compound, system, theory, mean length of the stretching bonds [Å]
α-cristobalite SiO₂(101) with a single-silanol density of 4.9 nm⁻², "band of the O-H stretch of weakly hydrogen-bonded OH bonded to Si and Zn (one mode per cell) at the reacting site before the step Zn-O-H* + HfCl4 → Zn-O-HfCl3* + HCl (earlier: ZnMe2 binds at O-H and loses Me as CH4, then H2O replaces the grafted group's Me with OH, releasing CH4), 1.6 nm² cell", DFT-PBEsol, 0.985